DFT results

r²SCAN predicts that Cu substituting for Si at the coincidence interface of tetragonal MoSi2(110) with Ti-terminated TiN(111) (substituting on the most compressed Si site, one solute atom per 0.71 nm², matched at 4:9 surface cells, rotated by 0.1°, TiN strained by 0.9% and 0.6%) (remark: not checked against measurements; an idealized interface, with no sites tried inside the TiN) has a solute segregation energy, referenced to a substitutional site in bulk MoSi2 (negative values favour segregation) of -0.66 eV.

HSE06-D3(BJ)//r2SCAN+rVV10 with a ωB97M-V cluster correction gives the etch step (*O)3Si(CH3) + HF(g) + NH3(g) → (*O)2SiF(CH3) + *OH + NH3(g) (HF breaking the Si-O back bond, with NH3 as the proton's relay) on a-SiO2 with Si-CH3 species at an areal density of 4.1 nm⁻² (at the Si that starts bonded to O at 1.61, O at 1.64, O at 1.66 and C at 1.84 Å, whose 1.66 Å bond breaks, 1.45 nm² cell) (remark: r2SCAN+rVV10 missed its lab check on barriers; may include the release of crowding strain; one patch of a glass that a learned potential made; one site of one small amorphous model) an activation barrier relative to the adsorbed reactants of 0.46 eV, a TS energy relative to isolated reactants of -0.66 eV and an energy barrier for the back reaction from the adsorbed product complex of 1.59 eV.

ωB97M-V/SMD//B3LYP-D4 gives the aqueous cleavage of the Si-N bond of Si(NHSiH3)(OSiH3)(OH)-NHSiH3 (a cluster model of silicon oxynitride) by HF2⁻ (3 further explicit waters, etchant at 1 mol/L, an alternative to the lowest path found, associative path) (remark: this method missed its lab check; ωB97M-V's Si-N barriers are far below those from measured etch rates) a Gibbs free energy barrier at 25 °C (largest rise from the reactants or any preceding minimum) of 43.0 kJ mol⁻¹.

LAK + Boltzmann transport with a constant mean free path gives orthorhombic PdGe (r2SCAN structure, axes b < a < c) (remark: the same calculation in r2SCAN missed its lab check; a component's sign depends on the scattering that is assumed) an ordinary low-field Hall coefficient R_H for B ∥ a at 295 K (negative for electrons) of -0.223 ×10⁻¹⁰ m³/C, an ordinary low-field Hall coefficient R_H for B ∥ b at 295 K (negative for electrons) of -3.40 ×10⁻¹⁰ m³/C, an ordinary Hall coefficient R_0 in the low-field limit (T = 295 K, H ∥ c, negative for electrons) of -0.036 ×10⁻¹⁰ m³/C and an ordinary ⟨R_H⟩ (295 K, B → 0, orientation average) of -1.22 ×10⁻¹⁰ m³/C.

HSE06 on r2SCAN geometries predicts that a Ga atom (bonded to 4 O; 3.63 Å from the defect) at an O vacancy (charge +2; the missing O was bonded to 1 In, 1 Ga and 2 Zn; nearest metals Zn at 1.9 Å, Ga at 2.4 Å, Zn at 2.5 Å, In at 2.6 Å and Ga at 3.4 Å) in non-crystalline InGaZnO4 (remark: such values missed their lab check; a learned potential made the glass; includes a lasting rearrangement of the glass) has a ⁷¹Ga quadrupole coupling constant (C_Q) of 17.8 MHz.

transition-state theory on r2SCAN+rVV10 predicts that the reaction MoCl5 → MoCl4* + Cl* at a full inhibitor layer of CF3COOH (bound by CF3COOH → C2OF3* + O* + ½ H2; 3.9 per nm²), less one molecule per cell, on bare Mo(110) (1.54 nm² cell, gas at 10 Pa) (remark: not checked against measurements; from a constrained structure, not a true saddle; the inhibitors move aside, over an unknown barrier; the product can fall back, so it assumes a further step that takes 1 s; with estimated vibrations) has a log10 of the site-normalized net reaction rate in s⁻¹ at 250 °C, with competing channels neglected of -2.3, a log10 of the site-normalized net reaction rate in s⁻¹ at 400 °C, with competing channels neglected of -1.8 and a log10 of the site-normalized net reaction rate in s⁻¹ at 550 °C, with competing channels neglected of -1.6.

r2SCAN+rVV10//rev-vdW-DF2 gives Si-terminated IrSi(011) slab (axes b < a < c) carrying adsorbed SiF3I (remark: the same calculation in rev-vdW-DF2 missed its lab check) an adsorption energy, with more negative values meaning stronger binding of -0.51 eV and a formation energy relative to HF(g), SiH4(g), HI(g) and H2(g) of -5.24 eV.

RPBE//rev-vdW-DF2 predicts that the reaction Ir(C2H4)2(Cp)* + O* → Ir(cyclo[CCHCHCHCH])(C2H4)2* + OH* on Ir(111) (remark: this method puts whole depositions too far uphill) has a ΔE_rxn (species adsorbed separately) of -1.42 eV.